compound	theory	remark	density ρ [g/cm^3]
non-crystalline LaAlBaOxNy (La:Al:Ba = 61:29:10, O:N = 69:31)	r2SCAN+rVV10	a learned potential made the glass	5.56